Within RPBE, tetragonal Ta3B2 in P4/mbm (remark: not checked against measurements) is found to have a specific Sharvin conductance, (001) plane of 0.611 ×10¹⁵ S/m², a specific Sharvin conductance, (100) plane of 0.451 ×10¹⁵ S/m², a specific Sharvin conductance, (110) plane of 0.440 ×10¹⁵ S/m², a specific Sharvin conductance, (101) plane of 0.562 ×10¹⁵ S/m², a specific Sharvin conductance, (111) plane of 0.534 ×10¹⁵ S/m² and an orientation-averaged ballistic conductance per unit area of 0.493 ×10¹⁵ S/m².
bcc Mo bicrystal containing interstitial C at an asymmetric Σ75 boundary, (3 -4 0)∥(2 -11 10), misoriented by 52.2° (site ranked 57 of 140 by stability with a machine-learned interatomic potential (1 = most stable), 0.67 solute atoms/nm²) was studied in RPBE (remark: not checked against measurements), where its E_seg relative to the most stable site in bulk Mo (negative if bound) equals -1.05 eV.
the H–Bi pair (neutral atoms, isolated) (head-on approach along the lowest potential curve found, at the stated c.m. energy) was studied in scalar-relativistic r2SCAN (remark: not checked against measurements; lacks spin-orbit coupling, which matters here), where its distance of closest approach at 1 eV equals 1.282 Å, its distance of closest approach at 3 eV equals 1.197 Å, its distance of closest approach at 10 eV equals 1.027 Å, its distance of closest approach at 30 eV equals 0.816 Å and its distance of closest approach at 100 eV equals 0.574 Å.
Within r2SCAN, the Al-terminated θ-CuAl2(110) / 4 atomic planes of bcc Ta(110) / Al-terminated θ-CuAl2(110) junction (layers named in order from the bottom, domain matching 4:10:4 in surface cells, strain within 1.8%, close-packed rows offset in azimuth by 3° then 3° relative to the preceding layer) (remark: this method missed its lab check; an idealized interface; a layer is distorted or partly rebuilt; a lower structure may exist) is found to have an adhesion energy Wad between the Ta film and the top CuAl2 of 3.22 J/m².
the intermediate in the aqueous cleavage of the Ga-As bond of GaCl2(H2O)-AsH2 (a cluster model of GaAs) by acid hydrolysis with H3O⁺ (3 further explicit waters, etchant at 1 mol/L, hydrolysis; at this point: with the bond whole and no new group other than water on the metal) was studied in ωB97M-V/SMD//B3LYP-D4, where its Wiberg bond order (WBO) of the gallium–arsenic bond to the leaving group equals 0.75, its q_IAO(central Ga) equals 0.88 e and its leaving As atom charge (IAO) equals 0.44 e.
one P atom filling a single Nb vacancy 1.2 Å beneath the Si-terminated (10-12) facet of NbSi2 (optimized geometry has P off its nominal site) was studied in rev-vdW-DF2 (remark: this method missed its lab check on pure metals), where its E_subst for P replacing Nb, with μ(P) = E(PH3, gas) − (3/2)E(H2, gas) and μ(Nb) = E(solid Nb) per atom equals 1.61 eV.
Ga on Zr's site in monoclinic ZrO2 in P21/c was studied in DD-RSH-CAM (remark: a charge may not be stable; this method missed its lab check), where its minimum stable charge state equals -3 e.
O incorporated on the N sublattice adjacent to O in an interstitial position in beta-Si3N4 (charge 0, spin 1/2, on the N site with 3 Si at a mean 1.73 Å, about Cs symmetry, nucleus: Si with 1 O at 1.64 Å and 3 N at 1.71 to 1.73 Å, part of the defect, 1.64 Å from the atom with the most spin) was studied in r2SCAN on HSE06 geometries (remark: the isotropic part lacks core polarization), where its isotropic part of the ²⁹Si hyperfine tensor equals 19.2 MHz and its anisotropic HF interaction constant b for ²⁹Si (defined by A∥ = a + 2b) equals -0.53 MHz.
Al(C2H5)F2* ⟶ Al(C2H5)F* + F* at the Al-terminated (110) facet of γ-phase TiAl was studied in rev-vdW-DF2 (remark: this method missed its lab check), where its barrier height from the adsorbed reactant to the transition state equals 0.60 eV and its transition-state level on the energy profile, with the gas-phase reactant as zero equals -1.37 eV.
the 8-formula-unit CaTiO3 perovskite supercell with 1 Ta substituted for Ti and 1 N for O (stress-free P1 cell, most stable ordering found, pseudocubic frame with a ≤ b ≤ c, single-domain state at 0 K, strain held fixed) was studied in r2SCAN+rVV10 with PBEsol's Born charges and ε∞ (remark: this method missed its lab check; functionals disagree on how polar it is; the cell is polar, so this may be a frozen ferroelectric's response; r2SCAN+rVV10 overestimates undoped CaTiO3's permittivity), where its minimum eigenvalue of the total (electronic + ionic) dielectric tensor equals 134, its intermediate principal component of the diagonalized static dielectric tensor equals 227 and its maximum static dielectric eigenvalue ε_max equals 265.
Within a collision-limit estimate on PBE0-D3(BJ), the gas-phase reaction SeBr → Se + Br (remark: not checked against measurements) is found to have a log₁₀ of the upper-bound high-pressure-limit rate coefficient in s⁻¹ at 200 °C of -11.3, a log₁₀ of the upper-bound high-pressure-limit rate coefficient in s⁻¹ at 300 °C of -6.7 and a log₁₀ of the upper-bound high-pressure-limit rate coefficient in s⁻¹ at 400 °C of -3.5.
rutile TiO2 with 1 Te for Ti in 8 formula units (stress-free, space group C2/m, the ideal rutile cell's axes a ≤ b, single domain at 0 K and fixed strain) was studied in LDA (remark: the same calculation in r2SCAN+rVV10 missed its lab check; functionals disagree over twofold along one direction; functionals disagree on whether it's polar; the gap is narrow, which makes responses unsure; undoped rutile TiO2 comes out much too soft), where its minimum eigenvalue of the total (electronic + ionic) dielectric tensor equals 110, its intermediate principal component of the diagonalized static dielectric tensor equals 253 and its maximum static dielectric eigenvalue ε_max equals 429.
an extra La atom in amorphous La2O3 (charge +3, Fermi level at mid-gap, mean over cells' lowest sites) was studied in DD-PBE0 on r2SCAN geometries (remark: not checked against measurements; a learned potential made the glass; the glass settled further in some cells), where its incorporation energy relative to an isolated La atom equals -9.95 eV.
Within r2SCAN, an O atom (bonded to 1 In, 1 Ga and 1 Zn; 2.85 Å from the defect) at an O vacancy holding one H (charge -1; as H on metal; the missing O was bonded to 2 In and 2 Zn; nearest metals Zn at 1.9 Å, In at 2.0 Å, In at 2.5 Å, Zn at 2.8 Å and In at 3.5 Å) in a-InGaZnO4 model prepared by cooling at 270 K/ps (remark: such values missed their lab check; a learned potential made the glass; metals trap two of the electrons, and in HSE06 such forms are almost never as stable as charge +1; includes a lasting rearrangement of the glass) is found to have a NQCC C_Q for ¹⁷O of 5.72 MHz and an asymmetry ηQ of the quadrupole coupling tensor of 0.48.
A surface Hf atom (bonded to 5 F and 2 O, and to N of the adsorbate; 1.0 Å below the adsorbate-free surface's top heavy atom) beside intact adsorbed Hf(NMe2)4 on fluorinated monoclinic HfO2(-111), with 18.3 F per nm² (coverage 0.76 per nm²) was studied in r2SCAN ΔSCF on r2SCAN+rVV10 geometries (remark: its lab check passed, but had no case like this; the surface is metastable, as it has a lower form; a bond of the surface opens; less sure for a transition metal in a compound), where its initial-state Hf 4f7/2 chemical shift referenced to the substrate signal equals 1.20 eV.
Within harmonic transition-state theory on r2SCAN+rVV10//rev-vdW-DF2, the reaction CH2CHCHCH* → CHCHCHCH* + H* on N/Ti-terminated TiN(100) (remark: the same calculation in rev-vdW-DF2 missed its lab check on barriers) is found to have a log10 k_fwd (s⁻¹) at 200 °C of -1.4, a log10 k_fwd (s⁻¹) at 300 °C of 1.0, a log10 k_fwd (s⁻¹) at 400 °C of 2.7 and a common logarithm of the rate constant of the back reaction in s⁻¹ per site, at 300 °C and unit coverages of 7.6.
gaseous Ti(OMe)4 (name: tetramethoxotitanium) was studied in ωB97M-V//ωB97X-D3(BJ), where its O 2p character of the orbital vacated on vertical ionization equals 79 %, its H 1s character of the orbital vacated on vertical ionization equals 14 %, its C 2p character of the orbital vacated on vertical ionization equals 5 % and its root-mean-square orbital radius r_rms of the electron removed by vertical ionization equals 2.1 Å.
acid hydrolysis of the Si–N bond in the silicon nitride cluster model Si(NH2)(OH)2-N(SiH3)2 by H3O⁺ in aqueous solution (3 additional explicit H₂O, etchant at 1 mol L⁻¹, associative reaction path) was studied in LC-ωPBE-D3(BJ)/SMD//B3LYP-D4 (remark: this method missed its lab check), where its reactant-complex free energy at 25 °C, referenced to the free reactants equals -4.9 kJ mol⁻¹, its Gibbs free energy change at 25 °C from the separated reactants to transition state 1 (Si-O bond-forming step) equals 9.6 kJ mol⁻¹, its free energy of intermediate 1 (adduct) at 25 °C with respect to the separated reactants equals -1.0 kJ mol⁻¹, its ΔG(IM2) relative to isolated reactants (adduct, T = 25 °C) equals 5.6 kJ mol⁻¹, its ΔG(TS3, H transfer) vs. separated reactants at 25 °C equals 26.7 kJ mol⁻¹ and its Gibbs free energy of the third intermediate (adduct) relative to the separated reactants at 25 °C equals -10.6 kJ mol⁻¹.
Within r2SCAN, the half-way point of a 1/3[1-100] shear on the (0001) plane of a random hcp Ru0.917Ti0.083 alloy (segregation not included) (remark: rough) is found to have a dilation normal to the fault plane of 0.09 Å.
An In atom (bonded to 6 O; 3.67 Å from the defect) at an O vacancy holding one H (charge +1; as H on metal; the missing O was bonded to 2 In, 1 Ga and 1 Zn; nearest metals Ga at 1.9 Å, Zn at 2.5 Å, In at 2.7 Å, In at 3.1 Å and In at 3.6 Å) in amorphous InGaZnO_x (In/Ga/Zn molar ratio 3/2/1) was studied in HSE06 on r2SCAN geometries (remark: such values missed their lab check, which had only other elements; a learned potential made the glass), where its nuclear quadrupole interaction constant C_Q(¹¹⁵In) equals 208 MHz.
Within ωB97M-V//r2SCAN+rVV10, the reaction AlBr* + 2 F* → Al vacancy + AlF2Br(g) at a top Al atom (originally bonded to 4 F and 2 O) on a-AlOF (1.39 nm² cell of a rebuilt version of the surface) (remark: not checked against measurements; one site of one small amorphous model) is found to have an energy to desorb the etch product of 5.45 eV.
Within scalar-relativistic r2SCAN, the H–K pair (neutral atoms, isolated) (lowest electronic state located, positive if the negative end points away from K) is found to have a μ(R = 1.2 Å) of 3.10 D, a μ(R = 1.3 Å) of 3.77 D, a μ(R = 1.4 Å) of 4.40 D, a μ(R = 1.5 Å) of 4.96 D, a μ(R = 1.6 Å) of 5.47 D and a μ(R = 1.8 Å) of 6.35 D.
Within r2SCAN, amorphous In-Ge oxide (In:Ge = 5:1) (remark: a learned potential made the glass; not checked against measurements) is found to have a fraction of germanium atoms in 4-fold coordination of 70 % and a fraction of germanium atoms in 5-fold coordination of 30 %.
Within transition-state theory on HSE06-D3(BJ)//r2SCAN+rVV10, the reaction O-[C3H9Si]* + MoO2Cl2 → O-MoOCl2(O[C3H9Si])* at a full inhibitor layer of (dimethylamino)trimethylsilane (bound by SiMe3(NMe2) + H* → SiC3H9* + C2H7N; 3.9 per nm²) on non-crystalline Ta2O5 with 4.7 surface OH groups per square nanometer (cell footprint 1.27 nm², gas pressure set to 10 Pa) (remark: not checked against measurements; one patch of a glass that a learned potential made; the slab has a lower form; with estimated vibrations) is found to have an Arrhenius activation energy Ea with the adsorbed state as initial state, T = 400 °C of 2.26 eV, a log10 of the rate constant from the adsorbed state in s⁻¹ at 400 °C of -6.1, a log kb (base 10, backward reaction, s⁻¹) at 400 °C of 1.5 and a base-10 logarithm of the per-site forward rate in s⁻¹ at 400 °C, assuming no reverse reaction of -15.3.